First-principles data

Q: What does PBE+D3(BJ) give for Zn2CdCaBr8 (P-1)?
A: The mean distance from Ca to its 6 nearest neighbours is 2.851 Å.

Task: estimate the GGA-PBEsol result for SrCaC2H4O6Cl2 (Cm).
Answer: mean distance from Ca to its 6 nearest neighbours 2.469 Å and mean distance from Sr to its 6 nearest neighbours 2.571 Å